Computed values

DFT (PBE) predicts that α-nickel monosulfide (remark: doubtful) has a ⟨vF⟩ of 3.495 10⁵ m/s. DFT (PBEsol) gives Au3Ni intermetallic in #221 (lattice fixed to that of Pt3Ni) a ⟨vF⟩ of 6.172 10⁵ m/s and a largest local magnetic moment (spin contribution) of 0.000 μB. optB88-vdW gives B2 AlCo in Pm-3m a ⟨vF⟩ of 2.938 10⁵ m/s. DFT-LDA predicts that TlP (thallium phosphide) in #221 (remark: doubtful) has a ⟨vF⟩ of 9.345 10⁵ m/s. rSCAN gives L12 Au3Pd in #221 (remark: doubtful) a ⟨vF⟩ of 9.627 10⁵ m/s. DFT (PBE) gives Ag (elemental silver) in #225 a ⟨vF⟩ of 14.24 10⁵ m/s, a G_VRH of 25.86 GPa, an E_Hill of 71.57 GPa, a c11 of 116.0 GPa, a c12 of 95.72 GPa and a c44 of 47.40 GPa. When it is measured, the shear modulus is 30.3 GPa (293 K, isotropic aggregate), the Young's modulus is 76 GPa (fcc, annealed), the C11 is 120 GPa (fcc, single crystal, 298 K), the C12 is 93.4 GPa (single crystal, 293 K) and the C44 is 46.12 GPa (single crystal, 293 K, adiabatic). DFT (r2SCAN) gives MgZr intermetallic in #187 (remark: doubtful) a ⟨vF⟩ of 3.719 10⁵ m/s. DFT (PBE) gives L12 Cu3Au (under biaxial strain of -1.6% in the (001) plane) (remark: doubtful) a ⟨vF⟩ of 8.243 10⁵ m/s.